* MgAgSb (magnesium silver antimonide) in F-43m, No. 216: PBEsol lattice parameter a 6.470 angstrom, crystal density 6.228 g/cm³, average nearest-neighbour interatomic distance 2.801 angstrom, average bond length from Ag to its 8 closest atoms 2.801 angstrom
* B1 strontium oxide, under 3 GPa: HSE06@PBE calculated smallest valence-to-conduction band gap at the same k-point 5.061 eV; vs experiment: SrO (NaCl structure, Fm-3m) at ambient pressure: smallest direct gap 5.79 eV (2 K, at X)
* SnNaP in P63mc, No. 186: HSE06@PBE calculated smallest valence-to-conduction band gap at the same k-point 1.916 eV
* AlIr2Nb in P4/mmm, No. 123: PET-OMAD-S (machine-learned potential) elastic stiffness c44 137.7 GPa, Poisson's ratio νH in the Hill approximation 0.291, vL (polycrystal) 5.232 km/s, vt (polycrystal) 2.840 km/s, Debye temperature ΘD from the average sound velocity 387.0 K